Computed values

At the harmonic transition-state theory on r²SCAN+rVV10//rev-vdW-DF2 level, the reaction AlH3(N(CH3)3)* → AlH2(N(CH3)3)* + H* on Ir(111) precovered with 11.6 Al per nm² (simulation cell of 1.03 nm² in the surface plane) (remark: the same calculation in rev-vdW-DF2 missed its lab check on clean surfaces' barriers; the surface itself rearranges; an adsorbed state may be short-lived; the search may have missed a lower arrangement of the layer; no saddle, as the path falls straight to the products; may be too fast, as any rise to the separated fragments isn't counted) shows a log10 kf(200 °C) in s⁻¹ of 12.9, a log10 kf(300 °C) in s⁻¹ of 12.9 and a log10 kf(400 °C) in s⁻¹ of 12.9.
According to harmonic transition-state theory on rev-vdW-DF2, Mo((CH3)3CN)* → Mo* + (CH3)3CN* on Mo(321) (remark: this method missed its lab check on barriers) has a log10 kf(200 °C) in s⁻¹ of 6.0, a log10 kf(300 °C) in s⁻¹ of 7.1, a log10 kf(400 °C) in s⁻¹ of 8.0 and a lg(k_rev/s⁻¹) at 300 °C, site-normalised, unit coverages of 7.7.
According to harmonic transition-state theory on rev-vdW-DF2, the reaction Ru(CH2CHCHCH2)(PhEt)* → Ru(PhEt)* + CH2CHCHCH2* on Ru(0001) precovered with 7.5 NH per nm² (1.59 nm² cell, PhEt: ethylbenzene) (remark: this method missed its lab check on clean surfaces' barriers; a lower path may have been missed; only an estimate, as no saddle converged; may be too fast, as any rise to the separated fragments isn't counted) has a log10 kf(200 °C) in s⁻¹ of 0.0, a log10 kf(300 °C) in s⁻¹ of 2.8, a log10 kf(400 °C) in s⁻¹ of 4.8 and a log10(sr) at 300 °C, with sr the reactive sticking coefficient without blocking by the layer of -6.9.
At the harmonic transition-state theory on rev-vdW-DF2 level, the reaction Nb(CO)* → Nb* + CO* on Si-terminated NbSi2(10-12) (remark: this method missed its lab check on barriers; the surface itself rearranges) shows a log10 kf(200 °C) in s⁻¹ of 4.8, a log10 kf(300 °C) in s⁻¹ of 6.4, a log10 kf(400 °C) in s⁻¹ of 7.5 and a lg(k_rev/s⁻¹) at 300 °C, site-normalised, unit coverages of 9.9.
At the harmonic transition-state theory on r²SCAN+rVV10//rev-vdW-DF2 level, the reaction Al(CH3)2* + CuI* → Al(CH3)2I* + Cu* on the Al-terminated θ-CuAl2(001) surface (remark: the same calculation in rev-vdW-DF2 missed its lab check on barriers) shows a lg(kf/s⁻¹) at 200 °C, site-normalised, unit coverages of 4.0, a lg(kf/s⁻¹) at 300 °C, site-normalised, unit coverages of 5.4 and a lg(kf/s⁻¹) at 400 °C, site-normalised, unit coverages of 6.4.
At the harmonic transition-state theory on optB88-vdW//rev-vdW-DF2 level, the splitting of surface-bound MoF into adsorbed molybdenum and fluorine atoms on Si-terminated tetragonal MoSi2(112) (remark: the same calculation in rev-vdW-DF2 missed its lab check on barriers) shows a log10 kf(200 °C) in s⁻¹ of 5.4, a log10 kf(300 °C) in s⁻¹ of 6.6, a log10 kf(400 °C) in s⁻¹ of 7.4 and a lg(k_rev/s⁻¹) at 300 °C, site-normalised, unit coverages of 7.7.
At the harmonic transition-state theory on RPBE//rev-vdW-DF2 level, SiHOH_ads → SiOH_ads + H_ads on silicon-terminated tetragonal WSi2(112) (remark: the barrier may be too low, as DFT didn't follow the whole path) shows a log10 kf(200 °C) in s⁻¹ of 6.3, a log10 kf(300 °C) in s⁻¹ of 7.5, a log10 kf(400 °C) in s⁻¹ of 8.3 and a lg(k_rev/s⁻¹) at 300 °C, site-normalised, unit coverages of 5.6.
According to harmonic transition-state theory on rev-vdW-DF2, the reaction W(N(CH3)2)2* + O* → W(CH3NCH2)(N(CH3)2)* + OH* on W(110) (remark: this method missed its lab check on barriers) has a lg(kf/s⁻¹) at 200 °C, site-normalised, unit coverages of -4.9, a lg(kf/s⁻¹) at 300 °C, site-normalised, unit coverages of -1.8, a lg(kf/s⁻¹) at 400 °C, site-normalised, unit coverages of 0.4 and a lg(k_rev/s⁻¹) at 300 °C, site-normalised, unit coverages of 3.0.
According to harmonic transition-state theory on r²SCAN+rVV10//rev-vdW-DF2, CHCHCHC* → CCHCHC* + H* on Rh(211) (remark: the same calculation in rev-vdW-DF2 missed its lab check on barriers; the slab's lower magnetic state isn't used) has a log10 kf(200 °C) in s⁻¹ of 6.4, a log10 kf(300 °C) in s⁻¹ of 7.6, a log10 kf(400 °C) in s⁻¹ of 8.5 and a lg(k_rev/s⁻¹) at 300 °C, site-normalised, unit coverages of 4.6.
At the harmonic transition-state theory on rev-vdW-DF2 level, the reaction Al(hfac)(CH3)2* → Al(hfac)(CH3)* + CH3* on Cu(111) (hfac: hexafluoroacetylacetonate) (remark: this method missed its lab check on barriers) shows a log10 kf(200 °C) in s⁻¹ of 5.0, a log10 kf(300 °C) in s⁻¹ of 6.0, a log10 kf(400 °C) in s⁻¹ of 6.6, a lg(k_rev/s⁻¹) at 300 °C, site-normalised, unit coverages of 5.3 and a log10 of the reactive uptake coefficient per gas-surface collision at T = 300 °C of -6.8.
At the harmonic transition-state theory on r²SCAN+rVV10//rev-vdW-DF2 level, the reaction Mo((CH3)3CNH)(NH3)* → Mo((CH3)3CNH2)(NH2)* on Mo/N-terminated β-Mo2N(001) (remark: the same calculation in rev-vdW-DF2 missed its lab check on barriers; the program warned about an electronic state; further bonds break past the saddle) shows a log10 kf(200 °C) in s⁻¹ of 2.6, a log10 kf(300 °C) in s⁻¹ of 4.4, a log10 kf(400 °C) in s⁻¹ of 5.6 and a log10 of the reverse rate constant in s⁻¹ at 300 °C of 4.2.
According to harmonic transition-state theory on optB88-vdW//rev-vdW-DF2, the Ti(NH3)I* fragmentation step giving TiI* + NH3* on a TiN(100) slab with an N/Ti mixed termination (remark: the same calculation in rev-vdW-DF2 missed its lab check on barriers) has a log10 kf(200 °C) in s⁻¹ of 7.0, a log10 kf(300 °C) in s⁻¹ of 7.9, a log10 kf(400 °C) in s⁻¹ of 8.6 and a lg(k_rev/s⁻¹) at 300 °C, site-normalised, unit coverages of 10.8.